DFT results

r2SCAN+D3(BJ) run on BiSbTe3 [R3m], two-dimensional crystal, 3 ML (remark: doubtful) finished: E_vac − E_VBM = 4.73 eV
DFT-HSE06 run on Au2SO4 (aurous sulfate) [Fddd], two-dimensional crystal, 1 monolayer finished: E_vac − E_VBM = 6.45 eV